Computed values

Calculations on a surface Mo atom (bonded to 2 O and 10 Mo, and to O of the adsorbate; 1.1 Å below the adsorbate-free surface's top heavy atom) beside intact adsorbed CF3COOH on Mo(110) with one threefold-site O atom per two top-layer Mo atoms (2×1 periodicity) (surface coverage 0.89 nm⁻²) with RPBE ΔSCF on r²SCAN+rVV10 geometries (remark: its lab check passed, but had no case like this; at best metastable, as a reacted form is lower) yield a Mo 3d5/2 BE (vs. EF, one-point calibration to experiment) of 228.34 eV and a binding energy offset of the molybdenum 3d5/2 photoemission peak from the substrate's own peak of 0.45 eV.